crystal  space group  case  theory  remark  result
GaHg2CuSe3S  Cm  -  r2SCAN meta-GGA  -  mean distance from the Cu site to its 4 nearest neighbours 2.405 Å
Al5CrTi6  P2/m  -  r2SCAN meta-GGA  -  density 4.183 g/cm³; mean distance to the nearest neighbour 2.723 Å; lattice constant a 4.777 Å; lattice constant b 5.747 Å; lattice constant c 6.868 Å; β of the conventional cell 93.32 °
Mg5TeSe4  Immm  -  optB88-vdW  doubtful: it includes the strain energy of another functional's geometry  formation energy -1.24 eV/atom
TaNi2LuO6  R3  -  r2SCAN meta-GGA  -  elastic Debye temperature 443.6 K
Al6MnGe2  P-62m  on the lattice of MnAl6Sn2  PBEsol+DMFT  -  largest lasting moment of a d shell in the paramagnet 0.682 μB; largest instantaneous moment of a d shell 1.996 μB; mass enhancement of the quasiparticles 1.809
B2 TiAu  Pm-3m  -  r2SCAN+SOC  doubtful  magnetic moment 0.54 μB/atom
Hg2Mg2CsAs3  Pmmm  -  SevenNet-l3i5 (machine-learned potential)  -  shear modulus (Hill average) 11.01 GPa; Young's modulus (Hill average) 28.55 GPa; Poisson's ratio (Hill average) 0.297; longitudinal speed of sound in a polycrystal 2.532 km/s; transverse speed of sound in a polycrystal 1.361 km/s; elastic Debye temperature 148.6 K
Pb3Si4C2Ge5  R3m  -  PET-OMAD-S (machine-learned potential)  -  formation energy 0.56 eV/atom
BaPdBN  P4/nmm  -  PET-OMat-S (machine-learned potential)  -  volume 16.8 Å³/atom
SrPbPBr  R3m  -  HSE06 hybrid DFT  -  theoretical band gap 1.97 eV
ZnSr4Si3  Pmm2  -  r2SCAN meta-GGA  -  density 3.604 g/cm³; mean distance to the nearest neighbour 2.902 Å; lattice constant a 4.195 Å; lattice constant b 4.713 Å; lattice constant c 11.65 Å; mean distance from the Zn site to its 2 nearest neighbours 2.507 Å
Hg2MgS3  P-3m1  -  PET-OMAD-S (machine-learned potential)  -  elastic constant C44 5.58 GPa; Poisson's ratio (Hill average) 0.414; longitudinal speed of sound in a polycrystal 3.501 km/s; transverse speed of sound in a polycrystal 1.339 km/s; elastic Debye temperature 168.3 K
Zr8Zn2GaPd  P422  -  GGA-PBEsol  -  formation energy -0.33 eV/atom
Al3YO6  R-3  -  r2SCAN meta-GGA  -  volume 10.5 Å³/atom
Au8Ni  I4/mmm  +2% uniaxial strain along [100]  EAM (force field)  -  energy relative to the unstrained cell 1.675 meV/atom; uniaxial stress, positive in tension 1.544 GPa
Sc2C  P-3m1  at 4 GPa  AM05  -  density of states within about 0.2 eV of the Fermi level 0.871 states/eV per atom; mean Fermi velocity 2.054 10⁵ m/s